DFT results

* cubic SrTiO3 (space group #221), substitutional As impurity at the O site: DFT (r2SCAN) closest arsenic–oxygen distance, charge state +7 1.70 Å, off-center distance of the As dopant, charge state +7 1.23 Å, closest arsenic–oxygen distance, charge state +6 1.80 Å, off-center distance of the As dopant, charge state +6 1.95 Å, off-center distance of the As dopant, charge state +5 1.98 Å
* WO3 (space group #14), As interstitial: DFT (r2SCAN) closest arsenic–oxygen distance, charge state +5 1.83 Å